First-principles data

crystal  system  method  remark  ¹⁷O quadrupolar coupling constant C_Q [MHz]
amorphous In-Ga-Zn oxide (In:Ga:Zn = 1:4:1)  O atom (bonded to 1 In, 2 Ga and 1 Zn at 1.85 to 2.22 Å), defect-free, quenched sample 5  HSE06 on r2SCAN geometries  such values missed their lab check; a learned potential made the glass  3.53